| crystal | functional | shortest bond from adsorbate Cl to surface Co [Å] | longest C-H bond length within the adsorbate [Å] | C-Cl bond length within the adsorbate [Å] |
|---|---|---|---|---|
| CH3Cl adsorbed on Co(0001) | rev-vdW-DF2 | 2.41 | 1.10 | 1.82 |